Calculated properties

r2SCAN on HSE06 geometries gives Al on Hf's site next to interstitial Cu in monoclinic HfO2 [P21/c] (charge -1, spin 1/2, about C1 symmetry, nucleus: Hf with 7 O at 2.07 to 2.26 Å and 1 Cu at 2.71 Å, 2.71 Å from the atom with the most spin) (remark: hardly checked against measurements for such a metal; this charge is never the stable one; the orbital term is left out, and may be large; the isotropic part lacks core polarization) an A_iso(¹⁷⁷Hf) of -1.23 MHz and an axial part (A∥ − A_iso)/2 of the ¹⁷⁷Hf hyperfine tensor of 3.92 MHz.